monoclinic IrPS (space group #14); r2SCAN meta-GGA; shear modulus μ 141 GPa; Young's modulus (Y) 343 GPa
tetragonal Cu2Ga (space group #139); r2SCAN meta-GGA; ρ 8.72 g/cm^3; energy relative to competing phases 51 meV atom⁻¹; cohesive energy (E_coh) 3.60 eV per atom; DOS at the Fermi level 0.24 per eV per atom
MgO: MgO with 3 N added, in charge state +1, structure 0f1e45; PBEsol; E − E_initial 3.01 eV
trigonal ZnGeWO6 (space group #149); HSE06 hybrid DFT; computed band-gap energy 3.66 eV
tetragonal Dy5Pd2In (space group #123); r2SCAN meta-GGA (remark: 4f moments left out; the magnetic order is undecided); net magnetic moment μ 0.27 Bohr magnetons per atom
HgInGaS4 (space group I-4); r2SCAN meta-GGA; ρ 5.02 g/cm^3; energy relative to competing phases 20 meV atom⁻¹; cohesive energy (E_coh) 3.14 eV per atom
PtTe (space group R-3m); r²SCAN+D4; ρ 11.63 g/cm^3; DOS at the Fermi level 0.444 per eV per atom
Sr2CoMnO6 (space group P4/mmm); r²SCAN+U; computed band-gap energy 0.00 eV